Calculated properties

crystal & space group & case & theory & result \\
\hline
rhombohedral Ca₃Bi₈MgSn₄O₂₄ & R3 & non-spin-polarized & HSE06 & calculated bandgap energy 4.28 eV \\
hexagonal Sr₃CrN₃ & P6₃/m & neutral V_{N} & r2SCAN & change in net spin moment caused by a single vacancy 1 Bohr magnetons \\
monoclinic Bi₇AlV₂₄O₇₂ & C2 & - & r2SCAN & cell volume per atom 14.8 A^3/atom \\
tetragonal InClF₂ & P4₂/mnm & - & r²SCAN+rVV10 & STH level depth 2.47 eV; E_ST(h⁺) 0.85 eV; hole polaron migration barrier 0.145 eV \\
Pd48AlP15 & Cm & - & r2SCAN & mass density 9.91 g/cc; ΔE vs. competing phases 4 meV/atom; E_coh 4.44 eV atom⁻¹; DOS at E_F 0.32 per eV per atom \\
double perovskite LiLa₂MoO₆ & - & - & r²SCAN+U & bulk modulus 102 GPa \\
rhombohedral CdInPSe & R3m & - & r2SCAN & electronic contribution to the dielectric constant from r2SCAN 8.17 \\
rhombohedral Y₃VO₆ & R3̄ & (213̄4) facet & r²SCAN+U & adsorption energy of NH₃ at a cation site -1.28 eV \\
tetragonal digallium pentatelluride (Ga₂Te₅) & I4/m & (101) facet & r²SCAN+rVV10 & surface formation energy 0.42 J m-2 \\
triclinic PbMg₇Zn₂₄O₃₂ & P1 & - & r²SCANh & bandgap calculated with spin–orbit coupling (SOC) 2.10 eV; mass density 5.34 g/cc; ΔE vs. competing phases 45 meV/atom \\
orthorhombic La₄ZnTe₃ & Cmmm & - & r²SCAN+rVV10 & cell volume per atom 33.0 A^3/atom \\
orthorhombic Ti₃Sn₂O₁₀ & Cmm2 & - & r2SCAN & mass density 5.40 g/cc; ΔE vs. competing phases 36 meV/atom; E_coh 5.97 eV atom⁻¹ \\
monoclinic CuZn₇Ni₈O₁₆ & C2/m & - & r²SCAN+U & cell volume per atom 9.4 A^3/atom \\
tetragonal Ni₈Ge & I4/mmm & - & r2SCAN & mass density 9.29 g/cc; ΔE vs. competing phases 35 meV/atom; E_coh 4.64 eV atom⁻¹; DOS at E_F 0.91 per eV per atom \\
NaCu15Ga16Te16S16 & P1 & - & r²SCANh & bandgap calculated with spin–orbit coupling (SOC) 1.57 eV; mass density 5.28 g/cc; ΔE vs. competing phases 48 meV/atom \\
CdIn2SiAs4 & I-42m & Cu on Si's site & the study of a defect (r²SCAN+rVV10, against HSE06's band edges) & mid-gap defect formation energy in the most favourable chemical-potential limit 1.86 eV \\
trigonal LiRhBi₂ & P3̄m1 & - & r2SCAN & mass density 9.67 g/cc; ΔE vs. competing phases 42 meV/atom; E_coh 3.21 eV atom⁻¹; DOS at E_F 0.51 per eV per atom \\
tetragonal CoIn₇As₈S₃₂ & I4̄ & - & r²SCAN+rVV10 & elastic shear modulus 12 GPa; Young's modulus of elasticity 32 GPa \\
orthorhombic CaPdSn & Pnma & - & r2SCAN & bulk modulus 73 GPa \\
Ta11Al4 & P2/m & (10-2) surface & r2SCAN & surface formation energy 2.57 J m-2 \\
triclinic YFeW₂O₈ & P1̄ & - & r²SCAN+U & cell volume per atom 12.0 A^3/atom \\
orthorhombic ScTiGe₄ & Amm2 & - & r²SCAN+rVV10 & bulk modulus 102 GPa \\
triclinic RhHf₇Ti₁₆O₄₈ & P1 & - & r2SCAN & mass density 5.84 g/cc; ΔE vs. competing phases 51 meV/atom; E_coh 6.94 eV atom⁻¹ \\
tetragonal MnCoSn₄ & I422 & - & r2SCAN & mass density 8.36 g/cc; ΔE vs. competing phases 127 meV/atom; E_coh 3.41 eV atom⁻¹; DOS at E_F 0.27 per eV per atom \\